Simulation summary

| compound | system | method | remark | result |
|---|---|---|---|---|
| decomposition of surface-bound RuO3(OH) to surface-bound RuO4 and hydrogen adatom on Ru(0001) | - | rev-vdW-DF2 | this method puts whole depositions too far uphill | reaction energy (each species adsorbed separately) 0.10 eV |
| gaseous ZrF4(thf) | name: tetrafluoro(tetrahydrofuran)zirconium | ωB97M-V//ωB97X-D3(BJ) | - | O 2p share of the orbital emptied by vertical ionization 60 %; H 1s share of the orbital emptied by vertical ionization 22 %; C 2p share of the orbital emptied by vertical ionization 14 %; root-mean-square radius of the orbital emptied by vertical ionization 1.5 Å |
| isolated Co⁰–Cu⁰ atom pair | lowest state identified, atoms colliding head-on, vs. initial relative kinetic energy | scalar-relativistic CCSD(T) | not checked against measurements; less sure, as one determinant describes the pair poorly | distance of closest approach (at 10 eV) 1.427 Å; distance of closest approach (at 100 eV) 0.956 Å; distance of closest approach (at 300 eV) 0.736 Å |
| single As_Al defect 2.8 Å beneath the Al-terminated RuAl(100) surface | - | RPBE on rescaled rev-vdW-DF2 geometries | the same calculation in rev-vdW-DF2 missed its lab check on pure metals | substitution energy (As taken from gaseous AsH3 minus 3/2 H2, Al returned to solid Al) 0.61 eV; segregation energy (from the like site 5.8 Å deep, negative if this site is favored) 0.30 eV |